orthorhombic SnCs₂BrCl₃I₂ [Fmm2, No. 42] was studied in DFT-HSE06, where its density equals 3.873 g/cm³, its mean distance to the nearest neighbour equals 2.890 Å, its lattice constant a equals 10.82 Å, its lattice constant b equals 11.37 Å, its lattice constant c equals 11.50 Å and its mean distance from Br to its nearest neighbour equals 2.635 Å. CaZnCdTeO6 [R3] was studied in DFT-PBEsol, where its density equals 5.877 g/cm³, its mean distance to the nearest neighbour equals 2.012 Å, its lattice constant a equals 5.521 Å, its lattice constant c equals 14.17 Å, its mean distance from Zn to its 3 nearest neighbours equals 2.077 Å and its mean distance from Cd to its 3 nearest neighbours equals 2.152 Å. Within DFT-r2SCAN, cubic Au₄ZrLi [F4̄3m, No. 216] is found to have a density of 13.04 g/cm³, a mean distance to the nearest neighbour of 2.864 Å, a lattice constant a of 7.671 Å and a mean distance from Au to its 6 nearest neighbours of 2.712 Å. Within DFT-r2SCAN, monoclinic ZnMgGeSi₂O₈ [Cm, No. 8] is found to have a density of 4.167 g/cm³, a mean distance to the nearest neighbour of 1.710 Å, a lattice constant a of 12.34 Å, a lattice constant b of 2.945 Å, a lattice constant c of 9.394 Å and a β of the conventional cell of 126.0 °. Within DFT-r2SCAN, tetragonal WTa₃ [P4/mmm, No. 123] is found to have a density of 17.34 g/cm³, a mean distance to the nearest neighbour of 2.827 Å, a mean distance from W to its 8 nearest neighbours of 2.827 Å and a mean distance from Ta to its 8 nearest neighbours of 2.827 Å. hexagonal WS₃ [P6/mmm, No. 191] was studied in DFT-r2SCAN, where its density equals 4.216 g/cm³, its mean distance to the nearest neighbour equals 2.334 Å, its lattice constant a equals 9.062 Å, its lattice constant c equals 4.652 Å and its mean distance from S to its 2 nearest neighbours equals 2.337 Å. Within DFT-r2SCAN, Ni3Pd3AgBi [Amm2] is found to have a density of 11.45 g/cm³, a mean distance to the nearest neighbour of 2.671 Å, a lattice constant a of 3.919 Å, a lattice constant b of 7.870 Å, a lattice constant c of 7.637 Å and a mean distance from Pd to its 12 nearest neighbours of 2.759 Å. trigonal Au₇Cu₂ [P3̄1m, No. 162] was studied in DFT-r2SCAN, where its density equals 16.93 g/cm³, its mean distance to the nearest neighbour equals 2.750 Å, its lattice constant a equals 4.988 Å, its lattice constant c equals 6.857 Å and its mean distance from Cu to its 12 nearest neighbours equals 2.813 Å.